DFT results

When Si0.5Ge0.5(100)-(2×1) with H-capped dimers (one H per dimer atom) and adsorbed NH (coverage 0.82 per nm², intact) is calculated with r2SCAN+rVV10 (remark: one random arrangement of the alloy; at best metastable, as a reacted form is lower in r2SCAN+rVV10; a bond of the surface opens), the shortest bond from adsorbate N to surface Si is 1.61 Å and the largest change in N-H bond length on adsorption is -0.026 Å.